Simulation summary

Formula, System, Theory, Remark, Result
w-GaN:B with B at 16.7% of cation sites, "stress-free, one quasi-random Ga40B8N48 cell, single domain", r2SCAN+rVV10, functionals disagree widely, clamped-ion piezoelectric stress constant e33 -0.90 C/m²; e33^int 0.87 C/m²
"ZrO₂:(Al,W) in the polar Pca2₁ phase, on 6.25% and 3.12% of cation sites respectively", "stress-free, one quasi-random Zr29Al2WO64 cell, single domain, axis 1 the long one and 3 along the polarization as counted from fluorite", r2SCAN+rVV10, -, clamped-ion piezoelectric stress constant e33 0.57 C/m²; e33^int -2.86 C/m²; frozen-ion elastic constant C33 439 GPa